DFT results

- MgZnSe2 (magnesium zinc selenide) (P1): LC-ωPBE (remark: doubtful: it includes the strain energy of another functional's geometry) energy relative to the ordered Pmc21 structure 2.833 meV per atom
- Tl2SnCl6 (thallium tin chloride) (Fm-3m): r2SCAN (remark: doubtful) hole eff. mass (directional harmonic avg.) 1.583 mₑ
- Bi2VAlO6 (bismuth vanadium aluminum oxide) (P4/mmm): SevenNet-0 (machine-learned potential) c44 52.41 GPa, Poisson's ratio (Hill) 0.355, v_L (polycrystal) 5.454 km s⁻¹, speed of sound (shear waves, polycrystal) 2.588 km s⁻¹, Debye temperature derived from elastic moduli 381.0 K
- CsCl-type NiHf: r2SCAN volume 16 Å^3/atom